trigonal RhRaNaF6 in P312 | r2SCAN | distance to the next valence band 0.00 eV
triclinic InTlP2S6 in P-1 | r2SCAN+rVV10 | distance to the next valence band 0.10 eV
Pd3PtS4 in P42/m | r2SCAN | distance to the next valence band 0.16 eV
orthorhombic FrPH4 in Cmcm | r2SCAN | distance to the next valence band 0.10 eV
tetragonal Zn2AsAt in I-42d | r2SCAN+rVV10 | distance to the next valence band 0.00 eV
cubic IrPaBa2S6 in Fm-3m | r2SCAN | distance to the next valence band 0.00 eV
cubic RhMgNaH6 in F-43m | r2SCAN | distance to the next valence band 0.00 eV
orthorhombic BiP5O14 in Pnma | r2SCAN | distance to the next valence band 0.00 eV
orthorhombic Al2K3Sb3 in Cmcm | r2SCAN+rVV10 | distance to the next valence band 0.30 eV
monoclinic PbRbCsS2 in C2/m | r2SCAN+rVV10 | distance to the next valence band 0.26 eV
Cs2PdPt2S4 in Fmmm | r2SCAN+rVV10 | distance to the next valence band 0.55 eV
tetragonal TaBiO4 in I41/a | r2SCAN | distance to the next valence band 0.00 eV
triclinic P2Br4 in P-1 | r2SCAN+rVV10 | distance to the next valence band 1.30 eV
monoclinic SnCa2SrS4 in P2/m | r2SCAN+rVV10 | distance to the next valence band 1.35 eV
cubic Ga5In3O12 in Ia-3d | r2SCAN | distance to the next valence band 0.00 eV
triclinic RbF4 in P1 | r2SCAN | distance to the next valence band 0.00 eV